{"formula": "gaseous YH(OiPr)2⁺", "case": "doublet, rearranged, cation of: hydridodiisopropoxoyttrium", "xc": "ωB97X-D3(BJ)", "shortest yttrium–hydrogen distance [Å]": 2.936, "shortest yttrium–oxygen distance [Å]": 1.928}